| Crystal | Symmetry | System | Theory | Remark | Result |
|---|---|---|---|---|---|
| A15 IrV<sub>3</sub> | - | [001], [110] shear strain component = +1.5% | r2SCAN | without LO-TO splitting | highest-frequency Γ mode without LO–TO splitting 345 cm-1 |
| cubic Al<sub>2</sub>RuHf | F-43m | - | PBEsol | - | bulk elastic modulus 163 GPa |
| rhombohedral GaInPAs | R3m | - | PET-MAD-S 1.6 (machine-learned potential) | - | atomic volume 24 Å³/atom |
| monoclinic Mg<sub>3</sub>CaO<sub>2</sub>S<sub>2</sub> | C2 | - | r2SCAN-L | - | electron band mass 0.31 m₀ |